First-principles data

rev-vdW-DF2//r2SCAN+rVV10 gives a neutral Si atom on Ga's site in clean GaAs(001)-c(4×4)β, strained by +3.0% in its plane (1.35 nm² cell) (remark: r2SCAN+rVV10 missed its lab check) a segregation energy from the ninth to the third atomic layer (negative if favourable) of -0.53 eV, a segregation energy from the ninth to the fifth atomic layer (negative if favourable) of -0.11 eV and an E_seg from atomic layer 9 to atomic layer 7 (negative if favourable) of 0.00 eV.
RPBE//r2SCAN+rVV10 predicts that a neutral In atom on Ga's site in clean GaAs(001)-c(4×4)β, strained by −3.0% in its plane (1.20 nm² cell) (remark: r2SCAN+rVV10 missed its lab check) has a segregation energy from the ninth to the third atomic layer (negative if favourable) of -0.21 eV, a segregation energy from the ninth to the fifth atomic layer (negative if favourable) of -0.05 eV and an E_seg from atomic layer 9 to atomic layer 7 (negative if favourable) of -0.03 eV.